Simulation summary

Crystal & Space group & System & Method & Remark & Result \\
\hline
Ta$_3$WRu$_2$(101) slab & P4/mmm, tetragonal & film thickness 12.0 Å & WC & - & mean density of states in a window of roughly ±0.2 eV centred on E$_F$ 0.826 states/eV per atom \\
elemental gallium-III(110) slab & - & film thickness 6.0 Å & r2SCAN+rVV10 & doubtful & mean density of states in a window of roughly ±0.2 eV centred on E$_F$ 0.400 states/eV per atom \\
Sc$_4$IrCoNi$_2$(11$\bar{2}$0) slab & R$\bar{3}$m, rhombohedral & film thickness 6.6 Å & GAM & - & mean density of states in a window of roughly ±0.2 eV centred on E$_F$ 0.762 states/eV per atom \\
Mg$_7$Pd$_2$Ag(11$\bar{2}$0) slab & P3m1, trigonal & film thickness 9.2 Å & DFT-PBEsol & doubtful & mean density of states in a window of roughly ±0.2 eV centred on E$_F$ 0.450 states/eV per atom \\
RhCu4Al5 & - & (110) film, about 9 Å thick ({310} on the underlying cubic axes), with Ag for the outermost Cu & DFT-PBEsol & - & mean density of states in a window of roughly ±0.2 eV centred on E$_F$ 0.344 states/eV per atom \\
CoNbGe$_2$(100) slab & P4/nmm, tetragonal & film thickness 5.5 Å & DFT (LDA) & - & mean density of states in a window of roughly ±0.2 eV centred on E$_F$ 0.769 states/eV per atom \\
NiCu$_3$Al$_6$ & P3m1, trigonal & - & DFT-r2SCAN & - & mean density of states in a window of roughly ±0.2 eV centred on E$_F$ 0.248 states/eV per atom \\
Ti2Pt & I4/mmm & - & OFR2 & - & mean density of states in a window of roughly ±0.2 eV centred on E$_F$ 0.571 states/eV per atom; ⟨v$_F$⟩ 4.933 10⁵ m/s \\
Rh$_8$Cu(110) slab & I4/mmm, tetragonal & film thickness 5.6 Å & r2SCAN+SOC & - & mean density of states in a window of roughly ±0.2 eV centred on E$_F$ 1.268 states/eV per atom \\
YCu$_2$As$_2$(11$\bar{2}$0) slab & P$\bar{3}$m1, trigonal & film thickness 8.1 Å & DFT (LDA) & - & mean density of states in a window of roughly ±0.2 eV centred on E$_F$ 0.485 states/eV per atom \\
Ni6In2N & Fm-3m & (111) surface, 8.7 Å film & r2SCAN+rVV10 & - & mean density of states in a window of roughly ±0.2 eV centred on E$_F$ 0.696 states/eV per atom \\
Mg$_3$Au$_2$Ag$_2$(10$\bar{1}$1) slab & R$\bar{3}$m, rhombohedral & film thickness 11.7 Å & DFT-HSE06 & - & mean density of states in a window of roughly ±0.2 eV centred on E$_F$ 0.308 states/eV per atom \\